First-principles data

With PBEsol+D3(BJ), we obtain for the (11-20) surface plane of ordered Cs₀.₅K₀.₅CdSb (P-3m1) (4.8 Å thick film) an electron affinity of 2.3 eV.
With TASK, we obtain for CrRbC₂O₆ (R-3) a largest spin moment on one atom of 3.076 μB.
With N12, we obtain for Li6Ni2Ag (C2/m) a density of states within about 0.4 eV of the Fermi level of 0.379 states/eV per atom.
With PET-MAD-S 1.6 (machine-learned potential), we obtain for a neutral Ga vacancy (next to 3 As and 1 Te) in Ga5As3Te3 (Pmm2) (66-atom cell, from the pure elements) a formation energy of 2.6 eV.
Calculations on MoNi5 (Cmmm) with HSE06 (remark: doubtful: it includes the strain energy of another functional's geometry) yield a formation energy of 0.2 eV per atom.
Calculations on a neutral Vac_Mg center (8-fold site) in Bi₂IrMg₆ (P31m) (simulation box of 27 atoms) with HISS yield a density of states within about 0.4 eV of the Fermi level of 0.211 states/eV per atom.
Calculations on a slab model of the (001) surface of Nb₁₁Ta (about 15 Å thick, with chromium in place of the outermost niobium) with HSE06 yield a density of states within about 0.2 eV of the Fermi level of 0.852 states/eV per atom, a spin polarisation near the Fermi level of 7.75 % and a largest spin moment on one atom of 3.464 μB.
With vdW-DF2, we obtain for a Ta_Zr center in Ga₅IrZr (P4/mmm) (1 out of 4) a density of states within about 0.4 eV of the Fermi level of 0.412 states/eV per atom.
With SOGGA, we obtain for Ga₂Ni₄La₃ (C2/m) a density of states within about 0.4 eV of the Fermi level of 0.782 states/eV per atom.
With r2SCAN, we obtain for Ca2Ni3CuSi2 (P3m1) a volume of 17 Å³ per atom.
Calculations on the (110) surface of FeGeO3 clinopyroxene (C2/c) (13.0 Å film) with PBEsol yield a net magnetic moment of 0.8 μB per atom.
With HSE06, we obtain for a neutral Hf_Zr center in ordered Hf₀.₅Zr₀.₅Ir₂Zn (P4/mmm) (32-atom supercell, referenced to the pure elements) (remark: doubtful: it includes the strain energy of another functional's geometry) a formation energy of -0.2 eV.
Calculations on a Fe_In center (site 1 of 8) in ordered InP₀.₅As₀.₅ (Cm) (1 out of 16) with r2SCAN yield a lattice constant a of 14.01 Å, a lattice constant b of 4.228 Å, a lattice constant c of 14.63 Å, a mean distance from the doped site to its 4 nearest neighbours of 2.429 Å and a change in volume per atom of -1.539 %.
With PBEsol, we obtain for a neutral Vac_O center in fluorite PuO₂ (O-rich limit, 24-atom supercell) a formation energy of 4.1 eV.
Calculations on TaSi₂C₃ (Cmc2₁) with PET-OMat-S (machine-learned potential) (remark: without LO-TO splitting) yield a highest zone-center phonon frequency of 814 cm⁻¹.
With LDA+U, we obtain for uraninite (UO₂) a largest spin moment on one atom of 2.004 μB. In experiments on UO2 (Fm-3m), the ordered moment is 1.8 μB (fluorite, for U, 0 K).
With PBEsol, we obtain for a neutral Vac_Sn center in Sn₂In₃RhSr₃ (P31m) (simulation box of 27 atoms) (remark: doubtful: the average over energy may be far from the value at the Fermi level itself, and can even change the other way) a density of states within about 0.4 eV of the Fermi level of 0.553 states/eV per atom.
With r2SCAN, we obtain for a neutral N vacancy in Zr5BN4 (I4/m) (30-atom cell) a density of states within about 0.4 eV of the Fermi level of 0.276 states/eV per atom.
With PBEsol, we obtain for a Zn_In center in InPd₃ (Pmmn) (1 out of 8) a substitution energy of 0.7 eV.
With PBEsol, we obtain for AuCs₅AsP (R3m) a bulk modulus of 18 GPa.
Calculations on a neutral In_Ga center in ordered In₀.₂₅Ga₀.₂₅Al₀.₅N (Amm2) (simulation box of 32 atoms) with HSE06 yield a calculated widest gap near the Fermi level of 2.842 eV and a calculated gap between filled and empty levels of 2.842 eV.
Calculations on a neutral Al vacancy (5-fold site) in Al2O3 (P63/mmc) (40-atom cell) with r²SCAN+D3(BJ) yield a calculated widest gap near the Fermi level of 4.472 eV and a calculated gap between filled and empty levels of 0.000 eV. Experimentally, undoped Al2O3 (phase not stated) has a band gap of 8.9 eV.
Calculations on YSc6Se7S (P-4m2) (middle pair) with LDA (remark: doubtful: it includes the strain energy of another functional's geometry) yield an interaction energy of the pair (negative for attraction) of 0.244 eV.
With r2SCAN, we obtain for a freestanding sheet of Mo₃S₂Se₄ (Cm) (layer count 1) (remark: doubtful: it includes the strain energy of another functional's geometry) a formation energy of -0.8 eV per atom.